| formula | space group | system | theory | remark | enthalpy of formation [eV/atom] |
|---|---|---|---|---|---|
| GeSb2S2Te2 | R3m | 2D form, 1 layer thick | r2SCAN+rVV10 | - | -0.09 |
| Hf3W3C5N | P31m | - | LDA | - | -0.40 |
| AgCdIn | Fmmm | - | SevenNet-l3i5 (machine-learned potential) | - | -0.04 |
| RbK3Se2Br12 | P-4m2 | - | PBEsol+D3(BJ) | doubtful: it includes the strain energy of another functional's geometry | -1.30 |
| ordered NiGe0.25Si0.75 | Pm | - | LDA | doubtful: it includes the strain energy of another functional's geometry | -0.54 |
| Sc2TaNbO8 | Cm | - | r2SCAN | - | -3.32 |
| ordered Zr0.5Ti0.5Si0.5Ge0.5 | P21/m | - | PBEsol | - | -0.84 |
| zirconium oxysulfide | P213 | - | SevenNet-0+D3(BJ) (machine-learned potential) | - | -2.58 |